Calculated properties

When AgMg (Pm-3m) is measured, the bulk modulus is 66 GPa. Within GGA-PBEsol, AgMg [R-3m] is found to have a bulk modulus of 70 GPa.

Within r²SCAN, chalcopyrite ZnSnAs2 [I-42d, No. 122] is found to have a bulk modulus of 63 GPa.

Al4Ta3C6 [R-3m, No. 166] was studied in GGA-PBEsol, where its bulk modulus equals 233 GPa.

ScP [P63mc, No. 186] (on the lattice of InP) was studied in MACE-MPA-0 (machine-learned potential), where its bulk modulus equals 61 GPa.

NaSbSe2 [R-3m, No. 166] was studied in SevenNet-0 (machine-learned potential), where its bulk modulus equals 37 GPa.

Within GGA-PBE, ordered Cd0.25Mg0.75S0.5Se0.5 [P3m1, No. 156] (at 8 GPa) is found to have a bulk modulus of 80 GPa.

In4GaAlN6 [P3m1, No. 156] was studied in PET-MAD-S 1.6 (machine-learned potential), where its bulk modulus equals 154 GPa.

Within PET-OMat-S+D3(BJ) (machine-learned potential), MgSnN2 [R-3m, No. 166] is found to have a bulk modulus of 165 GPa.

Within PBE+D3(BJ), BiSbSTe2 [R3m] is found to have a bulk modulus of 40 GPa.

Within PET-OMat-S (machine-learned potential), Li2AgAl [Fm-3m] is found to have a bulk modulus of 42 GPa.

Within PET-OMat-S+D3(BJ) (machine-learned potential), In4Se3S [P3m1] is found to have a bulk modulus of 27 GPa.

Li2Cu2SnS4 [I-42m, No. 121] was studied in PET-OMat-S (machine-learned potential), where its bulk modulus equals 44 GPa.

PdNiGe2 [P21/c, No. 14] was studied in SevenNet-0 (machine-learned potential), where its bulk modulus equals 117 GPa.

ZnCd2S2Se [P3m1] was studied in GGA-PBEsol, where its bulk modulus equals 63 GPa.

Within r²SCAN, ordered In0.5Al0.5P0.5Sb0.5 [R3m, No. 160] is found to have a bulk modulus of 61 GPa.

Within r²SCAN, TiPtSi [F-43m, No. 216] is found to have a bulk modulus of 179 GPa.